Calculated properties

In2PSb [I-42d]; GAM; mean atomic volume: 31.8 Å³/atom
SbAs3Se8 [Cm]; PET-MAD-S 1.6+D3(BJ) (machine-learned potential); mean atomic volume: 26.2 Å³/atom
Sc3ZrPd12 [P4/mmm], neutral Zr-on-Pd antisite (site 2 of 5), 32-atom cell, from the pure elements; GGA-PBEsol; defect formation enthalpy ΔH_f: 1.68 eV
AgIn3Sb2Te2 [P-4m2]; HSE; ΔH_f: -0.31 eV/atom
NbPd2 [Immm], (010) surface, 9.8 Å film; r²SCAN; surface energy γ: 2.49 J/m2
MgNbIrNi [F-43m], Ru_Ir, 1 in 8; MS-B86bl (remark: doubtful: it includes the strain energy of another functional's geometry); ΔE_sub: 0.63 eV
(110)-oriented Heusler ScCu2Al surface, 4.3 Å film; SOGGA; work function φ: 3.70 eV
CaMgP2Se6 [R3], two-dimensional (2D) nanosheet, 2 layers; MGGAC; CBM depth below vacuum: 3.88 eV
Pt6AuGa [P4/mmm], neutral Ga vacancy, 32-atom cell; r²SCAN; average outward relaxation of the first-neighbor shell around the defect: -0.037 angstrom; displacement d_max of the most displaced host atom: 0.088 angstrom
Ta3Nb5 [P4/mmm], v_Nb^0 (site 3 of 3), 32-atom cell, Nb-rich; r²SCAN; defect formation enthalpy ΔH_f: 3.05 eV
BaSrCa2Pt [P4/mmm]; rev-vdW-DF2; mean density of states in a window of roughly ±0.4 eV centred on E_F: 0.814 states/eV per atom
(11-20)-oriented Hf2CSb surface [R-3m], 5.1 Å film; rev-vdW-DF2; mean density of states in a window of roughly ±0.2 eV centred on E_F: 0.732 states/eV per atom
TiNi5Si [P4/mmm], v_Ni^0 (11-fold site), 28-atom cell; r²SCAN; average outward relaxation of the first-neighbor shell around the defect: -0.017 angstrom; displacement d_max of the most displaced host atom: 0.106 angstrom
In4N2PAs [P-42m], v_P^0, 32-atom cell, from the pure elements; HSE (remark: doubtful: it includes the strain energy of another functional's geometry); defect formation enthalpy ΔH_f: 0.92 eV
RuNi4 [I4/m]; MGGAC; calculated band gap E_g: 0.00 eV
SrScAs [P4/nmm], (100) surface, 19.1 Å film; r2SCAN+D3(BJ)-ATM; work function φ: 3.18 eV